Within r²SCAN+rVV10, the etch step (*Ge)GeF3 + HCl(g) → *GeH + GeClF3(g) (HCl breaking the last Ge-Ge back bond; once the site has reacted with 2 F2) on (2×1)-reconstructed Ge(100) surface with each dimer atom capped by a single F (1.28 nm² supercell) (remark: this method missed its lab check on barriers; a better way to the gas may need less; other bonds change too) is found to have a largest forward energy span between any two states of the reaction profile, including desorption of 1.80 eV.
S diffusion toward the bulk at the Sc-terminated ScSi(010) surface (c < a < b setting, S at 1.7 nm⁻², most stable surface site → most stable subsurface site ≤ 2.15 Å deep) was studied in rev-vdW-DF2 (remark: not checked against measurements; run without spin, though it may be magnetic; a whole plane shifted sideways, so it may depend on the slab's size; a lower route may have been missed; the saddle leads to a state with a displaced host atom), where its effective barrier for the overall process, ZPE not included equals 3.80 eV, its barrier zero-point correction ΔZPE equals 0.01 eV and its pre-exponential factor at 300 °C equals 8.7e+11 s⁻¹.
Within RPBE//r²SCAN+rVV10, the reaction O-H* + ZrCp(NMe2)3 → O-Zr(C5H5)(NMe2)2* + HNMe2 (first ligand exchange) on hydroxylated monoclinic HfO2(-111) with 2.3 terminal OH, 2.3 bridging OH and 2.3 H2O per nm² (surface cell area 1.31 nm²) (remark: r2SCAN+rVV10 missed its lab check on barriers; includes a rearrangement after desorption) is found to have a maximum uphill energy along the full pathway through desorption, from any state to any later one of 0.98 eV.
Within rev-vdW-DF2//r²SCAN+rVV10, the etch step *OH + *OH → *O + H2O(g) (H2O forming from OH and a neighbouring OH; once the site has reacted with 2 HCl) on bare rutile SnO2(110) slab (1.29 nm² supercell) (remark: not checked against measurements; a better way to the gas may need less; sensitive to the slab's thickness; the initial surface may have a lower form) is found to have a largest forward energy span between any two states of the reaction profile, including desorption of 3.20 eV.
outward diffusion of F at the Si-terminated Mo3Si(110) surface (the most weakly bound atom of an adsorbed layer of 10.3 F atoms/nm² (7 per cell), with the others left on the surface, from its most stable site 2.15 to 4.3 Å deep to that up to 2.15 Å deep) was studied in RPBE on rescaled rev-vdW-DF2 geometries (remark: not checked against measurements), where its effective barrier for the overall process, ZPE not included equals 0.23 eV.
Within BEEF-vdW on rescaled rev-vdW-DF2 geometries, F migration toward the Si/Ti-terminated (210) face of TiSi from just beneath it (axes b < c < a, 1.0 F atoms/nm², from its most stable site up to 2.15 Å deep to that on the surface) (remark: not checked against measurements; a host atom moved far off its site) is found to have an effective barrier for the overall process, ZPE not included of 0.38 eV.
B migration toward the Si/Ti-terminated (0001) face of Ti5Si3 from just beneath it (2.1 B atoms/nm², from the lowest-energy site at a depth of 2.15–4.3 Å to the lowest-energy site within 2.15 Å below the surface) was studied in rev-vdW-DF2 (remark: not checked against measurements), where its effective barrier for the overall process, ZPE not included equals 3.13 eV, its barrier zero-point correction ΔZPE equals -0.03 eV and its pre-exponential factor at 300 °C equals 8.8e+12 s⁻¹.
The ligand transfer F* + Ga(CH3)3 → CH3* + GaF(CH3)2, which hands CH3 to a top Zr atom (originally bonded to 6 F) on (-111) surface of β-ZrF4 (surface unit cell of 1.80 nm²) was studied in r²SCAN+rVV10 (remark: this method missed its lab check on barriers; a higher saddle may lie on the way; a lower path may exist; a more strongly bound state lies off this path), where its effective activation energy Ea,eff (largest uphill climb from any state to a later one, desorption included) equals 1.74 eV.
Within rev-vdW-DF2//r²SCAN+rVV10, the ligand transfer F* + AlCl(CH3)2 → Cl* + AlF(CH3)2, which hands Cl to a top Al atom (originally bonded to 5 F; already with 1 Cl in place of as many F) on fivefold-coordinated site on the α-AlF3 (01-12) surface (surface unit cell of 1.92 nm²) (remark: r2SCAN+rVV10 missed its lab check on barriers; a lower path may exist; a more strongly bound state lies off this path; other bonds change too; the ligand ends on another atom; the products lie above the transition state; the saddle covers only part of the step; the saddle may be that of another motion) is found to have an effective activation energy Ea,eff (largest uphill climb from any state to a later one, desorption included) of 1.81 eV.
Within RPBE on rescaled rev-vdW-DF2 geometries, near-surface diffusion of atomic H into the Mo(111) slab (initial state: most stable subsurface site down to 2.15 Å, final state: most stable site 2.15–4.3 Å deep, moving atom: the most weakly adsorbed of 8 H per cell (15.5 nm⁻²), others remain adsorbed) (remark: not checked against measurements; the saddle leads to a state with another adatom moved) is found to have an effective barrier for the overall process, ZPE not included of 0.31 eV.
Within rev-vdW-DF2, outward diffusion of Cl at the Cu(100) surface (1.7 Cl atoms/nm², from its most stable site 2.15 to 4.3 Å deep to that on the surface) (remark: not checked against measurements; metastable, as a structure with a displaced host atom lies over 1 eV lower; a lower route may have been missed; the saddle leads to a state with a displaced host atom) is found to have an effective barrier for the overall process, ZPE not included of 0.09 eV, a barrier zero-point correction ΔZPE of -0.01 eV and a pre-exponential factor at 300 °C of 5.1e+12 s⁻¹.
Within rev-vdW-DF2, outward diffusion of B at the stepped Rh(211) surface (1.4 B atoms/nm², from its most stable site 2.15 to 4.3 Å deep to that up to 2.15 Å deep) (remark: not checked against measurements) is found to have an effective barrier for the overall process, ZPE not included of 1.88 eV, a barrier zero-point correction ΔZPE of -0.04 eV and a pre-exponential factor at 300 °C of 1e+13 s⁻¹.